reaction Rh(EtCp)(chd)* → Rh(EtCp)* + chd* on Rh(211) precovered with 7.9 NH per nm², 1.78 nm² cell, chd: 1,3-cyclohexadiene; rev-vdW-DF2 (remark: this method missed its lab check on clean surfaces' barriers); transition-state energy relative to the adsorbed reactant: 1.05 eV
defect complex V_O + 2 H near the heterointerface of an amorphous La₂O₃ film on amorphous SiO₂, 1.8 Å into the amorphous La2O3 from interface 1; HSE06 (remark: one site in one model; the defect moves or rebonds away from this site; a lower structure may be missing; the passivant doesn't stay bonded at the defect; an unsure charge correction; its depth differs with its charge; not checked against measurements); passivation reaction energy referenced to H₂ molecules, with the Fermi level at mid-gap of amorphous La₂O₃ (negative = exothermic): -1.41 eV
amorphous In-Ga-Zn oxide (In:Ga:Zn = 1:3:2), O atom (bonded to 1 In, 1 Ga and 1 Zn; 3.42 Å from the defect) at interstitial H (charge +1; as a hydroxyl; nearest metals Ga at 2.4 Å, In at 2.6 Å, Ga at 2.7 Å, Zn at 2.9 Å and Ga at 3.2 Å); r²SCAN (remark: not checked against measurements; a learned potential made the glass; without the cell's charged background, about 0.2 eV higher per unit of positive charge; with the core hole its sign may differ); O 1s binding energy shift without final-state effects, relative to the O average in the defect-free film: 0.05 eV; initial-state chemical shift of the O 1s XPS binding energy from the same atom's defect-free value: 0.07 eV
In-Ga-O in the amorphous phase (In:Ga at. ratio 1:5), Ga atom (bonded to 5 O; 3.24 Å from the defect) at interstitial H (charge -1; as H on metal; nearest metals Ga at 1.7 Å, Ga at 1.8 Å, Ga at 2.7 Å, Ga at 3.2 Å and Ga at 3.2 Å); HSE06 on r2SCAN geometries (remark: such values missed their lab check; a learned potential made the glass; usually not the lowest form at this charge); ⁷¹Ga C_Q: 18.8 MHz
the aqueous cleavage of the Si-O bond of Si(NH2)3-OSiH3 (a cluster model of silicon oxynitride) by H2F3⁻, 3 further explicit waters, etchant at 1 mol/L, an alternative to the lowest path found, associative path; ωB97M-V/SMD//B3LYP-D4 (remark: this method missed its lab check); largest free energy barrier at 25 °C measured from the reactants or any preceding minimum: 86.4 kJ mol⁻¹
oxidation of Ge(OH)₃–SiH₃ (SiGe model cluster) at the Ge–Si bond by CH3COOOH(aq), 3 further explicit waters, etchant at 1 mol/L, multistep oxidation; ωB97M-V/SMD//B3LYP-D4 (remark: this method missed its lab check; ωB97M-V's barriers for Ge and SiGe are far above those from measured etch rates); largest free energy barrier at 25 °C measured from the reactants or any preceding minimum: 66.6 kJ mol⁻¹; decadic logarithm of the Eyring–Polanyi rate per bond in s⁻¹ at 25 °C with etchant at 1 mol dm⁻³: 1.1; log10 of the bimolecular Eyring rate constant per bond (L mol⁻¹ s⁻¹, 25 °C, dilute limit): 1.1
gas-phase protolysis Pt(CH3)Cp(OH)2 + H2O → PtCp(OH)3 + CH4; transition-state theory with Eckart tunneling on PW6B95-D3(BJ)//ωB97X-D3(BJ) (remark: the same calculation in ωB97M-V missed its lab check on rates); log10(k_∞/cm³ molecule⁻¹ s⁻¹) at 100 °C: -41.6; log10(k_∞/cm³ molecule⁻¹ s⁻¹) at 200 °C: -35.9; log10(k_∞/cm³ molecule⁻¹ s⁻¹) at 300 °C: -32.1; log10(k_∞/cm³ molecule⁻¹ s⁻¹) at 400 °C: -29.3
LiNbO3-type TaLiO₃, Pt_Ta defect; r²SCAN; Bader charge of the Pt atom in charge state -3: 1.06 e
adsorbate-free W(110), band of the C-C stretch of CH3 bonded to C (mixed with the C-C stretch of C bonded to three C and Ru; the lower in wavenumber of 2 such; one mode per cell) at the reacting site after the step Ru(dmbd)(CO)3 → Ru(dmbd)(CO)2* + CO* (dmbd = 2,3-dimethylbutadiene), 1.1 nm² cell; PBEsol (remark: the product may have lower forms); average length of the bonds undergoing the stretching vibration: 1.494 Å
cubic Al₂Pt (Fm3̄m), tungsten diffusion by exchange with a vacancy, on Al's site, paired with a vacancy of Al; optB86b-vdW on r2SCAN geometries (remark: the same calculation in r2SCAN missed its lab check); Q at fixed vacancy concentration: 1.53 eV
single Zr adatom at an A step (with a square microfacet) of Ag(111); r2SCAN+rVV10 (remark: the adatom is metastable, as it's lower once it enters or rearranges the surface; functionals disagree on its spin); adatom energy at the step bottom relative to the terrace: -0.874 eV
monoclinic HfO₂, W_Hf–Va_O pair, charge -2, spin 1, on the O site with 3 Hf at a mean 2.08 Å, about C1 symmetry, nucleus: O with 3 Hf at 2.05 to 2.12 Å, 3.31 Å from the atom with the most spin; PBEsol on HSE06 geometries (remark: the ground state is unsure); isotropic part of the ¹⁷O hyperfine tensor: -3.31 MHz; axial component of the ¹⁷O hyperfine tensor, (A∥ − A_iso)/2: -1.62 MHz; ¹⁷O quadrupolar coupling constant C_Q: -0.41 MHz; Voronoi atomic spin population ρ: 0.034 electrons